Computed values

With PET-OMat-S (machine-learned potential), we obtain for Al<sub>3</sub>P<sub>2</sub>As [I-4m2] an elastic stiffness constant C<sub>44</sub> of 56.27 GPa. With vdW-DF-C09, we obtain for FeCr<sub>2</sub>S<sub>2</sub>Se<sub>2</sub> [C2/m] (+1.6% biaxial strain in the (001) plane, other dimensions held) a D(E) averaged from about 0.2 eV below to about 0.2 eV above E<sub>F</sub> of 0.549 states/eV per atom, a degree of spin polarisation around E<sub>F</sub> of 88.67 % and a maximum local spin moment of 3.085 μB. Calculations on Hf2N [P42/mnm] with WC yield a D(E) averaged from about 0.2 eV below to about 0.2 eV above E<sub>F</sub> of 0.418 states/eV per atom. With MACE-MPA-0 (machine-learned potential), we obtain for Cr<sub>3</sub>Ge [Pm-3n] a mean atomic volume of 12.1 Å³/atom.